DFT results

At the rev-vdW-DF2 level, Ir(CH2CHCH2)3* → Ir(CH2CHCH2)2* + CH2CHCH2* on Ir(111) precovered with 7.4 O atoms/nm² (periodic surface cell of 1.61 square nanometres) (remark: this method missed its lab check on clean surfaces' barriers; it binds differently on the clean surface; the clean surface's value is doubtful) shows a change in transition-state energy from the clean surface, with both energies relative to the gas of 0.22 eV.
At the RPBE//rev-vdW-DF2 level, the reaction CH3CH2OH* → CH3CHOH* + H* on Ru(0001) precovered with 1.3 cod per nm² (1.59 nm² cell, cod: 1,5-cyclooctadiene) (remark: it binds differently on the clean surface; the clean surface's cell may differ in width) shows a change in transition-state energy from the clean surface, with both energies relative to the gas of 0.31 eV.